Calculated properties

When an O atom (bonded to 2 Ga and 2 Zn; to 1 In, 1 Ga and 2 Zn without the defect; 2.13 Å from the defect) at an O vacancy (charge +2; the missing O was bonded to 2 Ga and 1 Zn; nearest metals Zn at 1.6 Å, Ga at 2.3 Å, Ga at 2.3 Å, Ga at 2.6 Å and Ga at 3.2 Å) in amorphous InGaZnO$_4$ is calculated with HSE06 on r2SCAN geometries (remark: such values missed their lab check; a learned potential made the glass; the sign means little, as η is near 1), the quadrupole coupling C_Q of ¹⁷O is -2.54 MHz.